We ran r2SCAN-D4/SMD//B3LYP-D4 on the aqueous cleavage of the Si-N bond of Si(NHSiH3)(OSiH3)(OH)-NHSiH3 (a cluster model of silicon oxynitride) by water (3 further explicit waters, in pure water, an alternative to the lowest path found, associative path) (remark: this method missed its lab check; ωB97M-V's Si-N barriers are far below those from measured etch rates) and found that its Gibbs free energy barrier at 25 °C (largest rise from the reactants or any preceding minimum) is 73.0 kJ mol⁻¹. We ran r2SCAN+rVV10 on cluster of 4 In atoms on Si(111) terminated by a single H on each top Si atom (unreacted with the surface) (remark: this method missed its lab check; a larger cell may hold a lower, longer shape; rests on an intact structure that is metastable against reacting with the surface) and found that its energy of the heaped or upright form less the flat-lying form is 0.25 eV. When a near-interface O vacancy with 2 incorporated H atoms in an amorphous Al$_{2}$O$_{3}$/bixbyite In$_{2}$O$_{3}$(001) stack (0.0 Å into the bixbyite In2O3 from interface 1) is calculated with DFT-r2SCAN (remark: one site in one model; shallow levels aren't counted; the passivant doesn't stay bonded at the defect; a nearby site is lower; a lower state of another sort isn't counted; its depth differs with its charge), the most stable charge state for E$_{F}$ at the bixbyite In$_{2}$O$_{3}$ VBM is 4 e and the q$_{stable}$ (E$_{F}$ = E$_{CBM}$ of bixbyite In$_{2}$O$_{3}$) is 2 e. When a substitutional Sb impurity at the Al site (Sb$_{\mathrm{Al}}$) in Al$_{3}$Sc in Pm$\bar{3}$m is calculated with RPBE (remark: not checked against measurements), the ΔE$_{f}$ relative to the most stable Sb site (Al-rich limit set by E$_{f}$ = 0 for a native defect) is 0.00 eV, the ΔE$_{f}$ relative to the most stable Sb site (Sc-rich limit set by E$_{f}$ = 0 for a native defect) is 0.00 eV and the formation energy relative to the most stable Sb site, at the midpoint of the chemical potential range is 0.00 eV. We ran DFT-r2SCAN on an O atom (bonded to 2 Ga and 1 Zn; 2.90 Å from the defect) at interstitial H (charge +1; as a hydroxyl; nearest metals Ga at 2.2 Å, Ga at 2.5 Å, Ga at 2.7 Å, In at 2.8 Å and Ga at 3.3 Å) in amorphous In-Ga-Zn oxide (In:Ga:Zn = 2:2:1) (remark: not checked against measurements; a learned potential made the glass; without the cell's charged background, about 0.2 eV higher per unit of positive charge; with the core hole its sign may differ) and found that its initial-state chemical shift of the O 1s binding energy from its mean in the defect-free film is 0.27 eV and its O 1s binding energy shift in the initial-state approximation, relative to the same atom without the defect is 0.07 eV. When gaseous GeF2Cl (name: chlorodifluorogermyl radical) is calculated with ωB97M-V//ωB97X-D3(BJ), the change in cation energy upon geometry optimization from the neutral structure is -1.30 eV and the energy change of the anion on relaxation from the neutral geometry is -0.88 eV. When the gas-phase reaction TaCl4(NHEt) → TaCl4(NH2) + C2H4 is calculated with CCSD(T)//PBE0-D3(BJ) (remark: not checked against measurements), the enthalpy change of the reaction at 298 K is 73.6 kJ mol⁻¹. We ran r2SCAN+rVV10 on wurtzite AlN with Y on 16.7% of the cation sites ((0001) film at 0% biaxial strain, one quasi-random Al40Y8N48 cell, single domain) (remark: this method missed its lab check) and found that its clamped-film piezoelectric coefficient d$_{33}$,f along the film normal is 6.15 pm/V. We ran DFT (LDA) on Al-doped m-HfO$_{2}$ (P21/c), 6.25 cat% Al, with 1.56% compensating O vacancies (clamped to the polar phase's (001) plane at -1% biaxial strain, in its own lowest orientation, one quasi-random Hf30Al2O63 cell) (remark: not checked against measurements) and found that its ΔE relative to the polar Pca2_1 film is -35.1 meV per formula unit. We ran harmonic transition-state theory on optB88-vdW//rev-vdW-DF2 on MoO$_{2}$Br$_{2}$* → MoO$_{2}$Br* + Br* on Mo(110) precovered with 10.7 Si/nm² (1.12 nm² cell) (remark: the same calculation in rev-vdW-DF2 missed its lab check on clean surfaces' barriers; an adsorbed state may be short-lived; no saddle, as the path falls straight to the products; may be too fast, as any rise to the separated fragments isn't counted) and found that its 200 °C forward rate constant, log10(k/s⁻¹) is 13.0, its 300 °C forward rate constant, log10(k/s⁻¹) is 13.0 and its 400 °C forward rate constant, log10(k/s⁻¹) is 12.9. When the gas-phase reaction Ga(dmae) → Ga + dmae (dmae: 2-dimethylaminoethoxo) is calculated with a collision-limit estimate on PBE0-D3(BJ) (remark: not checked against measurements), the common logarithm of an upper bound on the high-pressure-limit rate constant in s⁻¹ at 200 °C is -27.7, the common logarithm of an upper bound on the high-pressure-limit rate constant in s⁻¹ at 300 °C is -19.9 and the common logarithm of an upper bound on the high-pressure-limit rate constant in s⁻¹ at 400 °C is -14.4. When an isolated system of one neutral tellurium atom and one neutral mercury atom (lowest electronic state found, relative to the separate atoms) is calculated with scalar-relativistic r2SCAN (remark: not checked against measurements), the E$_{int}$ at R = 1.5 Å is 39.20 eV, the E$_{int}$ at R = 1.6 Å is 25.32 eV, the E$_{int}$ at R = 1.8 Å is 10.13 eV, the E$_{int}$ at R = 2 Å is 3.555 eV, the E$_{int}$ at R = 2.2 Å is 0.872 eV and the E$_{int}$ at R = 2.4 Å is -0.032 eV.